DFT results

Compound; Space group; Case; Functional; Remark; Result; lab value
Ga2GeS4; C2/m; -; a search for surface states (r2SCAN); "a learned potential puts a cut that couldn't be used 0.13 J/m² lower; the crystal distorts in a learned potential"; "calculated extension of empty surface states into the gap from the conduction band edge 0.00 eV; calculated extension of filled surface states into the gap from the valence band edge 0.00 eV; calculated energy range of the band gap covered by surface states 0.00 eV"; -
Er2I2Pb; R-3m; -; HSE06+D3; -; volume per atom 33 Å^3/atom; -
BaAg2MnV2O8; P-3; (01-12) surface; r2SCAN+U; -; ΔE_H* (anion site) -0.05 eV; -
Sm2(SeO3)3; P-1; -; r2SCAN+D4; 4f moments left out; net magnetic moment μ 0.0 μB/atom; -
Cu12O16P3Pt; Cm; -; r²SCAN; -; "ρ_calc 5.78 g cm⁻³; energy relative to the most stable decomposition products 180 meV/atom; cohesive energy (E_coh) 4.42 eV/atom; electronic density of states at the Fermi level N(EF) 0.24 per eV per atom"; -
Br4MgNa2(0 0 1) slab; Pbam; -; r2SCAN+rVV10; -; specific surface energy 0.3 J/m^2; -
ordered CdSe0.2S0.8; Cmc21; neutral vacant Se site, Se-rich; r2SCAN+rVV10; -; E_form 2.9 eV; -
Cu3Sc; Pm-3m; -; r²SCAN; -; volume per atom 14 Å^3/atom; -
CGa2Zr6; P21/c; dilute limit of Ru doping; r²SCAN; -; "dilute heat of solution of Ru -0.98 eV; heat of solution of ruthenium at its solubility limit 0.46 eV; Ru-induced volume change per dopant atom -1.1 Å3"; -
ordered Hf1.5Zr0.5N; Pm; -; r²SCAN; -; enthalpy of formation -1.4 eV/atom; -
rock-salt baria; Fm-3m; -; r²SCAN; -; "ρ_calc 5.98 g cm⁻³; energy relative to the most stable decomposition products -511 meV/atom; cohesive energy (E_coh) 5.20 eV/atom"; density = 6.09 g/cm³ (halite, calculated from molar volume), cohesive energy = 235 kcal/mol (six-coordinate structure)
GaSe3Si; R-3; -; r2SCAN+rVV10; -; net magnetic moment μ 0.0 μB/atom; -